Simulation summary

## Ga₂InB₃AsSb₅ (Pmm2, #25)
BEEF-vdW results
remark: doubtful: it includes the strain energy of another functional's geometry
mixing enthalpy with respect to Pmm2 Ga₂B₄AsSb₅ and Pmm2 Ga₂In₄AsSb₅: 114.0 meV per atom

## Cu₃Au₂Sn (C2, #5)
DFT (LDA) results
computed band gap Eg: 0.00 eV

## Ag7Cu (Cmmm), (100) surface, 11.7 Å film
hybrid DFT (HSE06) results
E_vac − EF: 4.06 eV

## Li₂MnF₅ (C2/c, #15), neutral V_Mn center, 32-site supercell, all Δμ = 0 relative to the elemental phases
hybrid DFT (HSE06) results
remark: doubtful: it includes the strain energy of another functional's geometry
E_form: 9.62 eV

## AgAlSSe (I2₁2₁2₁, #24), Pb_Al center, 1 of 8 replaced
r²SCAN+rVV10 results
computed largest energy gap near the Fermi level: 1.228 eV
computed electronic gap between occupied and empty levels: 0.000 eV

## ZrMo₂Se₆ (P-31c, #163)
hybrid DFT (HSE06) results
density of electronic states g(E) within roughly 0.4 eV on either side of the Fermi level: 0.351 states/eV per atom

## La₄AgAuSi₄ (Cm, #8)
hybrid DFT (HSE06) results
remark: doubtful: it includes the strain energy of another functional's geometry
ΔEf: -0.77 eV/atom

## Mg3Se2Te (Cc)
HISS results
remark: doubtful
hole conductivity effective mass (directional harmonic mean): 0.884 m_e

## ordered Cd₀.₆₂₅Hg₀.₂₅Zn₀.₁₂₅S (P1, #1), neutral Cdᵢ center, 32-site supercell, all Δμ = 0 relative to the elemental phases
PET-MAD-S 1.6 (machine-learned potential) results
E_form: 0.77 eV

## Zr₃Pt₄Sb₄ (I-42m, #121), neutral V_Zr center (site 2 of 2), 33-site supercell, all Δμ = 0 relative to the elemental phases
PET-OMat-S (machine-learned potential) results
E_form: 3.10 eV

## In4P3Sb (R3m), (11-20) surface, 4.3 Å film
DFT (r2SCAN) results
IP: 5.44 eV

## Ba₄N₂HBr (R-3m, #166), (11-20) surface, 4.0 Å thick film
DFT (LDA) results
IP: 1.77 eV

## YCuSi (P6₃/mmc, #194), (11-20) surface, 10.2 Å thick film
DFT (LDA) results
density of electronic states g(E) within roughly 0.2 eV on either side of the Fermi level: 0.477 states/eV per atom

## LiFeTi₂O₆ (R3, #146), neutral Li_Ti center (6-fold site), 40-site supercell, all Δμ = 0 relative to the elemental phases
AM05 results
remark: not the ground state; doubtful: it includes the strain energy of another functional's geometry
E_form: 6.26 eV

## Ir₂Rh (I4₁/amd, #141), (001) surface, 11.4 Å thick film
optB86b-vdW results
computed band gap Eg: 0.00 eV

## ordered Ba₀.₇₅Ca₀.₂₅Te (Cmmm, #65), Sb_Te center (next to 5 Ba and 1 Ca), 1 of 16 replaced
DFT (r2SCAN) results
ΔE_sub: 2.62 eV

## Mn₂Fe₂Co (Fmmm, #69), (010) surface, 3.9 Å thick film
DFT (r2SCAN) results
remark: doubtful
E_surf: 1.97 J/m^2

## BaCuBi (P-6m2)
DFT (LDA) results
remark: doubtful: it includes the strain energy of another functional's geometry
ΔEf: -0.54 eV/atom

## Mg₆Pd₂Zn (P-3m1, #164)
HISS results
density of electronic states g(E) within roughly 0.2 eV on either side of the Fermi level: 0.222 states/eV per atom

## LaPdTl (P31m, #157)
DFT-PBEsol results
density of electronic states g(E) within roughly 0.4 eV on either side of the Fermi level: 0.647 states/eV per atom

## Mo₃SnS₇Te (P3m1, #156), vanadium at the Mo position (site 1 of 3), 1 of 9 replaced
DFT (r2SCAN) results
density of electronic states g(E) within roughly 0.4 eV on either side of the Fermi level: 0.136 states/eV per atom

## PdTi₂Ge₂ (P4/mbm, #127)
r²SCAN-L results
density of electronic states g(E) within roughly 0.2 eV on either side of the Fermi level: 0.657 states/eV per atom

## Sc5Cu4Al, (101) film, about 13 Å thick ({510} on the underlying cubic axes), with Ag for the outermost Cu
DFT-PBEsol results
magnetic moment: 0.01 Bohr magnetons per atom

## SrRhAs (P2₁3, #198), (001) surface, 9.7 Å thick film
hybrid DFT (HSE06) results
density of electronic states g(E) within roughly 0.2 eV on either side of the Fermi level: 0.272 states/eV per atom

## Ta2NbWC4 (R3m), (11-20) surface, 4.7 Å film
DFT-PBEsol results
E_surf: 3.40 J/m^2

## MgCu₂SiS₂Se₂ (Fmm2, #42)
hybrid DFT (HSE06) results
volume: 20.4 A^3/atom

## Mg3ZnSi2O8 (R-3m), N substituting for O (3-fold site), 1 in 16
r²SCAN+D3(BJ)-ATM results
net μ_spin per cell: 1 μB
maximum atom-resolved spin moment: 0.550 μB

## Ti₃TaRu₃Co (P4mm, #99), neutral V_Ru center (next to 1 Co, 5 Ru, 4 Ta and 4 Ti), 32-site supercell, all Δμ = 0 relative to the elemental phases
DFT (r2SCAN) results
E_form: 2.81 eV

## NbMoSn₂S₈ (Pmm2, #25), neutral V_S center (next to 1 Nb and 2 Sn), supercell of 24 atoms
HISS results
density of electronic states g(E) within roughly 0.4 eV on either side of the Fermi level: 0.142 states/eV per atom

## RuAl8 (I4/mmm), (101) surface, 14.2 Å film
hybrid DFT (HSE06) results
computed band gap Eg: 0.00 eV

## ZrCuGaGe (P4/nmm, #129), neutral V_Ge center, 32-site supercell, all Δμ = 0 relative to the elemental phases
DFT-PBEsol results
E_form: 2.79 eV

## HfTiSnS₆ (R3, #146), nanosheet, 1 layer thick
HSE06+D3(BJ) results
computed smallest direct gap: 1.878 eV
hole conductivity effective mass (directional harmonic mean): 0.307 m_e